Simulation summary

Crystal; Space group; Functional; Result
CaNpBr6; C2/m; r2SCAN+rVV10; "electron mass within layers 6.2 m_e; electron density of states mass 11 m_e; effective density of conduction states at 300 K 9.3e+20 per cm³; distance to the next conduction band of its spin 0.00 eV; hole mass 21 m_e; hole mass within layers 25 m_e"
CeNpBr6; C2/m; r2SCAN+rVV10; "electron mass within layers 6.9 m_e; electron density of states mass 14 m_e; effective density of conduction states at 300 K 1.3e+21 per cm³; distance to the next conduction band of its spin 0.00 eV; hole density of states mass 24 m_e; effective density of valence states at 300 K 2.9e+21 per cm³"
FeBAs2O6; C2/c; r2SCAN+U+rVV10; "electron mass within layers 15 m_e; electron density of states mass 9.7 m_e; effective density of conduction states at 300 K 7.6e+20 per cm³; distance to the next conduction band of its spin 0.12 eV; hole mass 5.3 m_e; hole mass within layers 5.9 m_e"
TlMnBr6; C2/m; r2SCAN+U+rVV10; "electron mass within layers 2.9 m_e; electron density of states mass 3.2 m_e; effective density of conduction states at 300 K 1.4e+20 per cm³; distance to the next conduction band of its spin 0.90 eV; hole mass 2.2 m_e; hole mass within layers 1.5 m_e"